Computed values

## PbHg2Sc3Hf3N5 (R3m)
GGA-PBEsol results
D$_{calc}$: 10.84 g/cm3
E$_{hull}$ (compound itself excluded from the hull): 65 meV atom⁻¹
electronic density of states at the Fermi level N(E$_{F}$): 0.49 per eV per atom

## Hf6TiN8 (Fm-3m)
GGA-PBEsol results
D$_{calc}$: 11.68 g/cm3
E$_{hull}$ (compound itself excluded from the hull): 1 meV atom⁻¹
electronic density of states at the Fermi level N(E$_{F}$): 0.27 per eV per atom

## Cs2S4O13 (P-1)
r2SCAN+rVV10 results
D$_{calc}$: 3.26 g/cm3
E$_{hull}$ (compound itself excluded from the hull): -3 meV atom⁻¹
energy of cohesion: 4.28 eV/atom

## tetragonal YLiO$_{2}$ (No. 141)
r2SCAN meta-GGA results
D$_{calc}$: 4.16 g/cm3
energy of cohesion: 5.99 eV/atom
measured: YLiO2 (phase not stated): density = 4.12 g/cm³

## PbHf2GeO8 (I-42m)
r2SCAN meta-GGA results
D$_{calc}$: 9.39 g/cm3
E$_{hull}$ (compound itself excluded from the hull): 51 meV atom⁻¹
energy of cohesion: 6.07 eV/atom

## Sc$_{3}$C$_{2}$Cl (No. 194)
r2SCAN meta-GGA results
D$_{calc}$: 3.59 g/cm3
E$_{hull}$ (compound itself excluded from the hull): -65 meV atom⁻¹
energy of cohesion: 5.97 eV/atom

## Tb5ZrN6 (C2/m)
r2SCAN meta-GGA results
D$_{calc}$: 9.38 g/cm3
E$_{hull}$ (compound itself excluded from the hull): -11 meV atom⁻¹
electronic density of states at the Fermi level N(E$_{F}$): 0.12 per eV per atom

## TiInS$_{2}$ (No. 166), ISPIN = 1
r2SCAN meta-GGA results
D$_{calc}$: 4.41 g/cm3
energy of cohesion: 4.43 eV/atom
electronic density of states at the Fermi level N(E$_{F}$): 0.533 per eV per atom